| Formula | Symmetry | Theory | Remark | ΔEf [eV/atom] |
|---|---|---|---|---|
| ordered SrMg0.5Hg1.5 | Cm, No. 8 | r2SCAN meta-GGA | - | -0.47 |
| SnPt3S3Se5 | Pm | r2SCAN+D3(BJ) | - | -0.47 |
| WCo4Al5 | P4/mmm | RPA@PBEsol | doubtful: it includes the strain energy of another functional's geometry | -0.35 |
| Sc4TaP5 | Immm | r2SCAN-L | doubtful: it includes the strain energy of another functional's geometry | -1.42 |